Calculated properties

With r2SCAN, we obtain for the (111) surface of NbRh3 (Pm-3m) a surface energy of 2.53 J/m².